Simulation summary

## reaction star-C4* → CCC* + C* on Al/Co-terminated CoAl(110), star-C4: three bare carbon atoms around a fourth
harmonic transition-state theory on r2SCAN+rVV10//rev-vdW-DF2 results
remark: the same calculation in rev-vdW-DF2 missed its lab check on barriers; the energy of spin polarization is rev-vdW-DF2's; the program warned about an electronic state; the slab's lower magnetic state isn't used
base-10 logarithm of the forward reaction rate constant in s⁻¹ at 200 °C: 7.1
base-10 logarithm of the forward reaction rate constant in s⁻¹ at 300 °C: 8.2
base-10 logarithm of the forward reaction rate constant in s⁻¹ at 400 °C: 9.0
log10 k_b (s⁻¹ per site, unit coverages) at 300 °C: -3.8

## monoclinic HfO2(-111) hydroxylated to 2.3 bridged and 2.3 terminal OH groups/nm², F atom (bonded to Xe) of intact adsorbed XeF2, θ = 0.76 nm⁻²
PBEsol ΔSCF on r2SCAN+rVV10 geometries results
remark: not checked against measurements; at best metastable, as a reacted form is lower; less sure, as electrons probably drifted into a level that the hole pulls down
F 1s core-level shift with respect to Xe-bound F in gaseous XeF2: -1.30 eV

## the aqueous cleavage of the Si-Ge bond of SiH3-GeH3 (a cluster model of SiGe) by water, 3 further explicit waters, in pure water, an alternative to the lowest path found, associative path
r2SCAN-D4/SMD//B3LYP-D4 results
remark: this method missed its lab check; rough, as a constrained structure stands in for a saddle; ωB97M-V's barriers for Ge and SiGe are far above those from measured etch rates
largest free energy barrier at 25 °C measured from the reactants or any preceding minimum: 116.0 kJ/mol

## unsupported (111) nanosheet comprising 5 cationic layers of orthorhombic Pbcn-ZrO2, 1 adsorbed HF per face per 48 Å² surface unit cell, indices based on a 5.0 × 5.6 × 5.2 Å unit cell
r2SCAN on r2SCAN+rVV10 geometries results
remark: not checked against measurements
polymorph energy of the bulk from which the slab was cut, measured from the monoclinic (P21/c) bulk: 125.9 meV per cation

## amorphous Si3N4 surface with 4.3 NH2 nm⁻² and 4.3 NH nm⁻², reaction N-H* + HfCl4 → N-HfCl3* + HCl at a full inhibitor layer of butanal (bound by butanal → C4H8O*; 0.9 per nm²), at a gas pressure of 10 Pa, in a 1.16 nm² simulation cell
transition-state theory on optB88-vdW//r2SCAN+rVV10 results
remark: not checked against measurements; from a constrained structure, not a true saddle; its edge-sharing tetrahedra may be unusually reactive; one patch of a glass that a learned potential made; the slab has a lower form; with estimated vibrations
log10 of the net rate per site in s⁻¹ at 150 °C, ignoring competing reactions: 3.6
log10 of the net rate per site in s⁻¹ at 250 °C, ignoring competing reactions: 4.1
log10 of the net rate per site in s⁻¹ at 350 °C, ignoring competing reactions: 4.1

## amorphous indium gallium oxide (In:Ga = 3:1 in atomic ratio) with interstitial oxygen, Fermi energy at the conduction band edge, ½O2 reference, site relaxing to an O–O peroxide dimer in the 0 charge state, with Ga at 1.95 Å and In at 2.22 Å on one end, Ga at 1.93 Å and In at 2.33 Å on the other
DD-PBE0 results
remark: a learned potential made the glass; not checked against measurements, and a related check on crystals missed; a single hole may be bound too weakly; one site in one model
defect formation energy, q = -1: 0.70 eV

## beta-Ga2O3 in C2/m, Mg migration by the vacancy mechanism, path: the lowest for long-range travel along one line, on Ga's site, paired with a vacancy of Ga, charge -4
HSE06 results
remark: the pair may not be bound; not checked against measurements
activation energy for migration: 2.10 eV

## (100) facet of HfF4, top Hf atom (originally bonded to 6 F) carrying 1 acnac (the surface has 1 F fewer; acnac = 4-iminopent-2-en-2-olate), 1.52 nm^2 surface supercell
r2SCAN+rVV10 results
Bader charge on Hf: 2.85 e
total Bader charge on the ligands: -0.44 e
outward displacement of the Hf atom: 0.08 Å
shortest bond length between the Hf atom and the surface: 2.07 Å
no. of Hf-surface bonds left: 5

## a-In–Ga–Zn–O with cation ratio In:Ga:Zn = 4:1:1, O atom (bonded to 3 In; 2.63 Å from the defect) at an O vacancy (charge 0; the missing O was bonded to 3 In and 1 Ga; nearest metals Ga at 1.5 Å, In at 1.8 Å, In at 2.3 Å, In at 2.8 Å and In at 3.8 Å)
HSE06 on r2SCAN geometries results
remark: such values missed their lab check; a learned potential made the glass; the sign means little, as η is near 1
¹⁷O NMR quadrupolar coupling parameter C_Q: 5.40 MHz

## BaCd in Pm-3m, no. 221
RPBE + Boltzmann transport with electron-phonon scattering results
remark: the same calculation in r2SCAN missed its lab check on Hall coefficients for a constant mean free path
ordinary low-field Hall coefficient R_H at 295 K (negative for electrons): 2.03 ×10⁻¹⁰ m³/C
phonon-limited Hall mobility μ_H at 295 K: 8.0 cm2/V·s

## CdTe in F-43m, no. 216, helium interstitial at a coherent twin boundary (CTB) lying on (111), rotational twin, defect charge q = 0
PBEsol on r2SCAN geometries results
remark: not checked against measurements
ΔE_seg, most favourable site in the fault, negative values favouring segregation: -0.081 eV

## NMe3 adsorbed on Si(100)-(2×1), with one H on each dimer atom, undissociated, 0.85 molecules/nm²
r2SCAN+rVV10 results
nearest nonbonded approach of adsorbate H to surface H: 2.27 Å

## interstitial boron at the (111) twin boundary in NiSi (MnP structure type), one segregated atom for every 1.14 nm² of boundary
PBEsol results
remark: not checked against measurements
minimum segregation energy over all sites, referenced to an interstitial site in bulk NiSi (negative = attractive): -1.73 eV

## amorphous InGaZnO4 (cooled at 270 K/ps), In atom (bonded to 6 O; 3.68 Å from the defect) at an O vacancy holding one H (charge -1; as H on metal; the missing O was bonded to 1 In, 1 Ga and 2 Zn; nearest metals Zn at 1.7 Å, Zn at 1.8 Å, Ga at 1.8 Å, In at 2.6 Å and Zn at 3.3 Å)
LAK on r2SCAN geometries results
remark: such values missed their lab check, which had only other elements; a learned potential made the glass; it may ionize in a larger cell; metals trap two of the electrons, and in HSE06 such forms are almost never as stable as charge +1
¹¹⁵In quadrupolar coupling constant C_Q: -123 MHz

## aqueous cleavage of the Si-O bond of Si(CH3)3-OSi(OH)3 (a cluster model of a silylated oxide or low-k film) by water (helped by H2PO4⁻), 3 extra explicit H2O, [etchant] = 1 M, direct route, no adduct
LC-ωPBE-D3(BJ)/SMD//B3LYP-D4 results
remark: this method missed its lab check
reactant-complex free energy at 25 °C, referenced to the free reactants: -0.4 kJ/mol
relative free energy of the TS (Si-O formation, Si-O cleavage and 4 H transfers, separated reactants = 0, 25 °C): 105.9 kJ/mol
G_rel of the product complex (25 °C, reference: infinitely separated reactants): 12.3 kJ/mol

## the aqueous conversion of [In(C2H3O3)(H2O)4]²⁺ (octahedral, singlet, ligand bound by 1 alcohol OH and 1 carboxyl O, protonated at coordinated alcohol O) to [In(C2H3O3)(H2O)6]²⁺ (dodecahedral, singlet, ligand bound by 1 alcohol OH and 1 carboxyl O, protonated at coordinated alcohol O), balanced by liquid water; ligand, in any protonation state: glycolate
LC-ωPBE-D3(BJ)/SMD//B3LYP-D4 with no outer waters results
remark: not checked against measurements
ΔG° at 25 °C: 36.6 kJ/mol

## Ru_5/GaN(10-10) (clean surface), lowest-lying isomer found, unreacted with the support
PBEsol results
remark: the same calculation in r2SCAN+rVV10 missed its lab check; a larger cell may hold a lower, longer shape
E_b = [n E_adatom/slab − E_cluster/slab − (n − 1) E_slab]/n: 1.85 eV
E_detach (one atom to an isolated adatom): 2.65 eV
E_f/atom, referenced to the bulk metal: 2.26 eV
per-atom atomization energy of the supported cluster, to free atoms and the bare surface: 5.51 eV
dissociation energy into adsorbed 3-atom and 2-atom clusters: 3.31 eV

## a 3-atom Ir cluster on Mo(110), lowest form found, unreacted with the surface
PBEsol results
remark: the same calculation in r2SCAN+rVV10 missed its lab check
E_b = [n E_adatom/slab − E_cluster/slab − (n − 1) E_slab]/n: 0.17 eV
E_detach (one atom to an isolated adatom): 0.38 eV
E_f/atom, referenced to the bulk metal: 0.07 eV
per-atom atomization energy of the supported cluster, to free atoms and the bare surface: 8.30 eV

## a-In–Ga–Zn–O with cation ratio In:Ga:Zn = 3:1:1, O atom (bonded to 3 In at 2.03 to 2.15 Å), no defects, quench #4
LAK on r2SCAN geometries results
remark: such values missed their lab check; a learned potential made the glass
¹⁷O NMR quadrupolar coupling parameter C_Q: 4.99 MHz

## amorphous TiO2 surface bearing 4.1 OH groups per nm², reaction O-H* + Ti(NMe2)4 → O-Ti(NMe2)3* + HNMe2 (Ti(NMe2)4 = tetrakis(dimethylamido)titanium) at a full inhibitor layer of butanethiol (bound by BuSH + OH* → C4H9S* + H2O; 2.7 per nm²), simulation cell cross-section 1.46 nm²
HSE06-D3(BJ)//r2SCAN+rVV10 results
remark: not checked against measurements; a lower path may exist; a surface atom is drawn up, over an unknown barrier; from a constrained structure, not a true saddle; one patch of a glass that a learned potential made; the top may be a constrained point on the way into the layer
apparent activation energy relative to the separated reactants: -0.56 eV

## NiAl (CsCl structure) Σ3 (111)[1-10] STGB containing Ni substituted for Al, solute coverage of 7.04 nm⁻²
r2SCAN results
minimum Ni-Ni distance: 2.33 Å
minimum Ni–Al separation: 2.76 Å
net Bader charge of the Ni solute atom: -0.23 e
increase in normal expansion over the pure, solute-free grain boundary: -0.04 Å

## Ti(CH3CH(CH3)O)N adsorbed on N/Ti-terminated TiN(100)
RPBE//rev-vdW-DF2 results
remark: the same calculation in rev-vdW-DF2 missed its lab check
formation energy (reference states: Ti(s), CH4(g), H2O(g), NH3(g), H2(g)): 2.36 eV

## Ga-Zn-O in the amorphous phase (Ga:Zn at. ratio 1:1), O atom (of those within 4 Å) whose 1s level changes most at an O vacancy holding one H (charge +1)
r2SCAN results
remark: such values missed their lab check; a learned potential made the glass; some sites include a lasting rearrangement of the glass
average magnitude of C_Q = e²qQ/h for ¹⁷O across 6 sites: 4.20 MHz
¹⁷O C_Q magnitude (min of 6 sites): 2.62 MHz
maximum magnitude of the ¹⁷O quadrupolar coupling constant C_Q over 6 sites: 5.77 MHz
spread (1 s.d.) in the absolute value of the nuclear quadrupole coupling constant C_Q of ¹⁷O among 6 sites: 1.28 MHz

## Th3P4-type La3Te4, DFT-r2SCAN optimised crystal structure
HSE06 + Boltzmann transport with a constant mean free path results
remark: not checked against measurements; without dispersion, so weakly bound layers or chains may lie too far apart
three-axis average of the transverse orbital MR at a field-mean free path product of 100 T nm: 0.57 %
three-axis average of the transverse orbital MR at a field-mean free path product of 1000 T nm: 11 %
orbital magnetoresistance with field parallel to current (average of three axes, B times mean free path = 100 T nm): 0.23 %
orbital magnetoresistance with field parallel to current (average of three axes, B times mean free path = 1000 T nm): 3.2 %